crystal; space group; case; functional; remark; result
Si adatom on Si-terminated W5Si3-type W5Si3(110); -; ideal cut; PBEsol; "not checked against measurements; another, rearranged cut of this plane is lower"; effective formation energy (against the bulk, stoichiometric crystal at 300 °C) 1.04 eV
single rhodium adatom on a bare InP(110) surface; -; -; rev-vdW-DF2; "the same calculation in r2SCAN+rVV10 missed its lab check on metal adatoms; it lies within the top layers, so is no ordinary adatom"; adsorption energy from the free atom (negative if bound) -4.668 eV
polar orthorhombic HfO2 (space group 29) with cation-site Lu at 6.25% and compensating O vacancies on 1.56% of the O sublattice; -; stress-free, one quasi-random Hf30Lu2O63 cell, uniform polarization reversal through the tetragonal structure; r²SCAN+rVV10; the tetragonal structure is distorted; "mean travel of the anions relative to the cations 0.541 Å; effective charge of an anion over its travel -1.95 e"
gas-phase reaction AlF3(thf) → AlF3 + THF; -; thf: tetrahydrofuran; a collision-limit estimate on r²SCAN-D4//PBE0-D3(BJ); not checked against measurements; "log10 of an upper bound on the high-pressure rate constant in s⁻¹ (200 °C) -0.4; log10 of an upper bound on the high-pressure rate constant in s⁻¹ (300 °C) 2.8; log10 of an upper bound on the high-pressure rate constant in s⁻¹ (400 °C) 5.0"
substitutional Ti (Si site) at the (110) twin boundary of NiSi in the MnP structure; -; 2.94 solute atoms per nm²; r²SCAN + Landauer transport; "this method missed its lab check on pure metals' clean boundaries; may not be converged"; "specific resistance added to the clean boundary's 0.55 fΩ m²; specific resistance 1.72 fΩ m²; mean electron reflection probability 51.0 %; Landauer conductance per area 0.2964 ×10¹⁵ S/m²"
otherwise clean Si(001)-2×1; -; reaction CH3* + H* → CH4(g) (recombinative desorption) at facing atoms of two dimer rows (Si-CH3 and Si-H), 2.36 nm² cell; transition-state theory on HSE06-D3(BJ)//r²SCAN+rVV10; "r2SCAN+rVV10 missed its lab check on barriers; a bare dimer is flat rather than buckled in some state; a state with two lone dangling bonds may have a lower, spin-polarized form"; "log10 of the rate constant of crossing the barrier in s⁻¹ (400 °C) -8.3; log10 of the rate constant of crossing the barrier in s⁻¹ (600 °C) -3.3; log10 of the rate constant of crossing the barrier in s⁻¹ (800 °C) -0.2; log10 of the rate constant of crossing the barrier in s⁻¹ (1000 °C) 1.9"
free pair of neutral tantalum and bismuth atoms; -; lowest electronic state found, head-on collision, by centre-of-mass energy; scalar-relativistic CCSD(T); not checked against measurements; distance of closest approach (at 300 eV) 1.037 Å
amorphous Al2O3 with 7.2 OH per nm²; -; "reaction O-[C3H9Si]* + Mo(NtBu)2(NMe2)2 → O-Mo(NtBu)2(NMe2)* + [C3H9Si]NMe2 (Mo(NtBu)2(NMe2)2 = bis(tert-butylimido)bis(dimethylamido)molybdenum) at a full inhibitor layer of (dimethylamino)trimethylsilane (bound by SiMe3(NMe2) + H* → SiC3H9* + C2H7N; 2.7 per nm²), less one molecule per cell,, 1.11 nm² cell, gas at 10 Pa"; transition-state theory on HSE06-D3(BJ)//r²SCAN+rVV10; "not checked against measurements; crowded by its periodic images; one patch of a glass that a learned potential made; the slab has a lower form; with estimated vibrations"; log10 of the rate constant of the reaction from the adsorbed state in s⁻¹ (250 °C) -7.0
rhodium silicide; #198; freestanding 1.07-nm-diameter nanowire oriented along the [110] direction, 46 atoms per repeat, as Rh23Si23; r²SCAN; -; "mean change in bond length on relaxing from the ideal cut -1.5 %; largest distance between nuclei across the wire 10.1 Å"
loss of neutral N2 on electron ionization of gas-phase Ru(N2) to leave Ru⁺ and 2 free electrons; -; -; r²SCAN-D4//ωB97X-D3(BJ); "not checked against measurements; an atom's spin-orbit lowering may be too small"; thermochemical threshold energy at 0 K 8.47 eV
zinc-blende silicon carbide; -; Pt-for-Si substitution, charge +2, no free-carrier scattering; r²SCAN + T-matrix and Boltzmann transport; "this method missed its lab check on dopants that give free carriers; the defect's scattering is probably a little low"; "threshold defect concentration (lowering the lattice thermal conductivity at 300 K by 10%) 1.9e+18 cm⁻³; threshold defect concentration (lowering the lattice thermal conductivity at 300 K by 50%) 4e+19 cm⁻³"
amorphous In-Ga-Zn oxide (In:Ga:Zn = 1:1:2); -; "O atom (bonded to 2 In and 3 Zn; to 2 In and 2 Zn without the defect; 3.31 Å from the defect) at interstitial H (charge +1; as a hydroxyl; nearest metals Zn at 2.2 Å, Zn at 2.4 Å, Zn at 2.5 Å, Ga at 2.5 Å and In at 2.7 Å)"; r²SCAN; "not checked against measurements; a learned potential made the glass; without the cell's charged background, about 0.2 eV higher per unit of positive charge; with the core hole its sign may differ"; "initial-state O 1s binding-energy shift (relative to its element's mean in the defect-free film) -0.05 eV; initial-state O 1s binding-energy shift (relative to the same atom without the defect) 0.49 eV"
gas-phase reaction e + MgS → Mg⁺ + S + 2e; -; -; CCSD(T)//ωB97X-D3(BJ); not checked against measurements; thermochemical threshold energy at 0 K 9.72 eV
gaseous Ni(NH2)2; -; name: diamidonickel; PBE0-D3(BJ)//ωB97X-D3(BJ); the singlet is spin-contaminated, so the true gap may differ much; electronic energy of the singlet relative to the triplet 0.29 eV
Σ59 (553)[1-10] symmetric tilt grain boundary in fluorite NiSi2; -; -; PBEsol; not checked against measurements; work of separation 1.65 J/m²
MeCHO adsorbed on bare Cu2O(111); -; coverage 0.81 per nm², intact; RPBE-D3//r²SCAN+rVV10; "distant slab atoms move, so it may depend on the cell's size; the surface is metastable, as it has a lower form"; adsorption energy (negative if bound) -0.94 eV
H_i defect in amorphous In-Zn oxide, cation ratio In:Zn = 5:1; -; 174-atom sample no. 5, Fermi level at the conduction band minimum, against ½H2; HSE06 (relaxed in HSE06); "a learned potential made the glass; not checked against measurements; includes a lasting rearrangement of the glass"; formation energy at the most stable site (charge -1, as a hydroxyl beside two trapped electrons) -0.16 eV
amorphous 3:2:1 indium-gallium-zinc oxide; -; "Ga atom (bonded to 4 O; 2.76 Å from the defect) at an O vacancy (charge +2; the missing O was bonded to 3 In and 1 Ga; nearest metals In at 2.1 Å, In at 2.5 Å, In at 2.5 Å, Ga at 2.8 Å and Ga at 3.7 Å)"; r²SCAN; "not checked against measurements; a learned potential made the glass; without the cell's charged background, about 0.2 eV higher per unit of positive charge; with the core hole its sign may differ"; "initial-state Ga 1s binding-energy shift (relative to its element's mean in the defect-free film) 0.06 eV; initial-state Ga 1s binding-energy shift (relative to the same atom without the defect) 0.08 eV"
PdSbTe; P213; r2SCAN structure; HSE06 + Boltzmann transport with a constant mean free path; "the same calculation in r2SCAN missed its lab check; the mean Hall coefficient's sign depends on the scattering that is assumed"; ordinary weak-field Hall coefficient at 295 K (negative if electron-like) 1.05 ×10⁻¹⁰ m³/C
the reaction Al(CH3CH(CH2)CH3)3F* → Al(CH3CH(CH2)CH3)2F* + CH3CH(CH2)CH3* on Al-terminated γ-TiAl(110); -; -; rev-vdW-DF2; this method puts whole depositions too far uphill; reaction energy (each species adsorbed separately) -0.16 eV
Ti; P63/mmc; midpoint of the slip by 1/3[1-100] on (0001), in a short supercell; r²SCAN; "not checked against measurements; a lower, probably false magnetic state was set aside"; generalized stacking fault energy 427 mJ/m²
SiFCH3* → SiCH3* + F* step on the Ni-terminated δ-Ni2Si(100) slab (axes b < a < c); -; -; r²SCAN+rVV10//rev-vdW-DF2; not checked against measurements; reaction energy (each species adsorbed separately) 0.42 eV
amorphous In-Ga-Zn oxide (In:Ga:Zn = 1:1:4); -; "O atom (of a hydroxyl; neighbours Zn at 2.01 Å (which has 4 O), Zn at 2.12 Å (4 O), In at 2.14 Å (5 O); H at 1.011 Å; 1.01 Å from the defect) at interstitial H (charge +1; as a hydroxyl; nearest metals Zn at 2.3 Å, Zn at 2.4 Å, Zn at 2.4 Å, In at 2.5 Å and Zn at 2.6 Å), 1 eV broadening, energy scale calibrated to ZnO's measured peak"; r²SCAN with half a core hole; "not checked against measurements; a learned potential made the glass; includes a lasting rearrangement of the glass"; "peak cross-section of the O K-edge absorption (1st of 2 peaks) 1.37 Mb; peak cross-section of the O K-edge absorption (2nd of 2 peaks) 0.66 Mb"
polar orthorhombic (Pca21) HfO2 with Mg on 6.25% of the cation sites and compensating vacancies on 3.12% of the O sites; -; stress-free, one quasi-random Hf30Mg2O62 cell, uniform polarization reversal through the tetragonal structure; r²SCAN+rVV10; the tetragonal structure is distorted; "volume per cation site (at the transition state) 33.03 Å³; calculated band gap (at the transition state) 4.72 eV"